Computed values

Formula	Symmetry	Functional	Calculated band-gap energy [eV]
Sr4PtTi3O12	P4/m	hybrid DFT (HSE06)	2.70
AsCdNTh	R$\bar{3}$m	hybrid DFT (HSE06)	1.10
C$_{11}$H$_{10}$N$_{2}$O$_{4}$	P$\bar{1}$	r2SCAN+rVV10	3.21
Br$_{3}$CsMn	P6$_{3}$/mmc	hybrid DFT (HSE06)	4.75
As$_{4}$Pd$_{3}$SnSr$_{2}$	P$\bar{4}$m2	hybrid DFT (HSE06)	0.00
As$_{2}$K$_{2}$O$_{6}$Sn	P$\bar{3}$m1	DFT (r2SCAN)	3.35
La5CoRh	P21/m	DFT (r2SCAN)	0.00
Cs2KMn3F12	C2/c	r2SCAN+U	2.00